Calculated properties

r²SCAN (CP2K, on a learned potential's structure) predicts that Si migration via the Si⁰–Si¹⁺–O path at the Si(110)/SiO2 interface (model C, entry 47, Si–Si distance 2.35 Å, Si–O–Si angle 141°) under +3.2% strain has a formation energy E_f relative to the atom in bulk crystalline Si of 4.40 eV and a reaction energy of the hop of -2.08 eV.
r2SCAN meta-GGA gives a (11-23) ruthenium grain boundary in its second structural form a grain-boundary energy γGB of 2.07 J m-2, a volume expansion per unit boundary area of 0.334 Å and an area-specific resistance of 0.7162 fΩ m².
PET-MAD (a learned potential) gives oxygen on a monolayer of Ru on Pt(111), after 3 L of O2 at 350 K an Ead of the most recently adsorbed O atoms of -3.09 eV and an integral adsorption energy per O atom of -3.84 eV.
r²SCAN (our DFT code, on a learned potential's structure) predicts that a (10-11) grain boundary in Ru with C in hole 1, in a 2-fold cell has an area-specific resistance of 0.5326 fΩ m².
r²SCAN (CP2K, on a learned potential's structure, mesh: 2, spin orbit: False) gives Pb hopping along Ge(for Si⁰)-Si¹⁺-CH2(for O) at a Si(110)/SiO2 interface, model C (entry 45: Si-Si 2.39 Å, Si-O-Si 141°) at +5.0% strain a formation energy E_f relative to the atom in bulk crystalline Si of 2.28 eV and a reaction energy of the hop of -1.16 eV.
HSE06 hybrid DFT predicts that arsenic moving along the Si³⁺–O–Si³⁺ bridge (no. 21, bond angle 146°) at a rough boundary between (001)-oriented silicon and SiO2 has a formation energy E_f relative to the atom in bulk crystalline Si of 4.42 eV, a reaction energy of the hop of -0.571 eV and a migration barrier Em of 0 eV.
PET-MAD (a learned potential) gives Si migration along CH2–Si⁴⁺–NH (CH2 and NH each substituting for O) at the Si(001)/SiO2 interface (model A, around site 19, Si–O–Si angles 144° and 155°) a formation energy E_f relative to the atom in bulk crystalline Si of 3.30 eV and a reaction energy of the hop of 0.370 eV.
PET-MAD (a learned potential) gives K hopping along O-Si⁴⁺-O in amorphous SiO2, model D (around 14: Si-O-Si 115° and 120°) a formation energy E_f relative to the atom in bulk crystalline Si of -7.43 eV and a reaction energy of the hop of 0.977 eV.